Computed values

formula & symmetry & system & functional & result \\
\hline
Pt$_{2}$NiCu$_{9}$ & P-3m1 & Ga$_{Pt}$, on 1 of 6 sublattice sites & DFT (PBEsol) & ΔE$_{sub}$ -0.4 eV \\
Mg2Zn3SSe4 & Imm2 & - & PET-OMat-S (machine-learned potential) & formation energy from the elements -0.9 eV per atom \\